Computed values

Crystal  Space group  Case  Theory  Remark  Result
W (110), bare  -  reaction [C2H6N]* + AlMe2(OiPr) → Me* + [C2H6N]AlMe(OiPr) (AlMe2(OiPr) = isopropoxodimethylaluminium) at a full inhibitor layer of bis(dimethylamino)dimethylsilane (bound by SiMe2(NMe2)2 → SiC4H12N* + C2H6N*; 1.3 per nm²), 1.48 nm² cell, gas at 10 Pa  transition-state theory on rev-vdW-DF2//r2SCAN+rVV10  not checked against measurements; from a constrained structure, not a true saddle; the top may be a constrained point on the way into the layer; with estimated vibrations  log10(k/s⁻¹) from the adsorbed state at 250 °C -0.9
Pd2N  Pnnm  -  rev-vdW-DF2  not checked against measurements; counts from a falsely ferromagnetic state of an element; has imaginary modes  Gibbs free energy of formation at 200 °C from solid Pd and N2 gas at 1 bar (harmonic approximation) 0.655 eV atom⁻¹; Gibbs free energy of formation at 300 °C from solid Pd and N2 gas at 1 bar (harmonic approximation) 0.672 eV atom⁻¹; Gibbs free energy of formation at 400 °C from solid Pd and N2 gas at 1 bar (harmonic approximation) 0.689 eV atom⁻¹
molybdenum (Mo)  Im-3m  free-standing (110) nanofilm (thickness 1.34 nm), 6 atomic layers, 300 K, current along [1-1-1]  PBEsol + non-self-consistent spin-orbit coupling on rescaled r2SCAN geometries  not checked against measurements  ballistic conductance per unit width G/W 24.2 G₀/nm; G_ballistic/A 1.41 ×10¹⁵ S/m²; ballistic conductance per unit area normalised by its bulk value 1.10; electrical conductivity normalized to the bulk value for the same constant relaxation time 0.900
decomposition of adsorbed Co(CO)4 to adsorbed Co(CO)3 and adsorbed CO on Al/Co-terminated CoAl(110)  -  -  harmonic transition-state theory on RPBE//rev-vdW-DF2  it probably has a faster way to split; no saddle, as the path falls straight to the products  log10 of the forward rate constant in s⁻¹ at 200 °C 11.4; log10 of the forward rate constant in s⁻¹ at 300 °C 11.6; log10 of the forward rate constant in s⁻¹ at 400 °C 11.8; log10 of the site-normalized backward rate constant in s⁻¹ at unit coverages, 300 °C 3.6; log10 γ at 300 °C, γ = reaction probability per gas-surface collision 0.0
SiO2 (amorphous, 4.1 surface OH per nm²)  -  N atom (in C4H13N2Si; bonded to 2 C and Si; accepting an H bond from O) of the adsorbed product of the step O-H* + SiH(NMe2)3 → O-SiH(NMe2)2* + HNMe2, coverage 0.69 per nm²  r2SCAN on r2SCAN+rVV10 geometries  one small patch, and a learned potential made the glass; the surface is metastable, as it has a lower form; the product may have lower forms  atoms-in-molecules (AIM) charge on N in the ground state -1.49 e; Bader atomic charge q(N) in the core-hole final state, hole charge counted -1.32 e; increase in the adsorbate's Bader electron population with the core hole (an overestimate of the charge transfer) 0.13
β-trisilicon tetranitride  -  Fe-for-Si substitution, charge 0, spin 2, about Cs symmetry, nucleus: N with 2 Si at 1.73 to 1.74 Å and 1 Fe at 1.81 Å, 1.81 Å from the atom with the most spin  DD-PBE0 on HSE06 geometries  the ground state is unsure; the sign means little, as η is near 1  ¹⁴N quadrupole coupling constant e²qQ/h 3.12 MHz
P42/nmc-phase ZrO2 whose cation sites are 6.25% Y and whose anion sites are 3.12% F  -  stress-free, one quasi-random Zr30Y2O62F2 cell  r2SCAN  not checked against measurements  average high-frequency dielectric constant ε_∞ 4.94
Cu  Fm-3m  free-standing 0.72 nm thick (100) film, 4 atomic layers, with 7.8 Cl atoms/nm² adsorbed in an ordered layer on the top face, 300 K, current along [001]  r2SCAN  not checked against measurements  G_ball/W (ΔE_F = -0.2 eV) 6.80 G₀/nm; G_ball/W (ΔE_F = -0.1 eV) 7.09 G₀/nm; G_ball/W (ΔE_F = +0.1 eV) 5.86 G₀/nm; G_ball/W (ΔE_F = +0.2 eV) 5.36 G₀/nm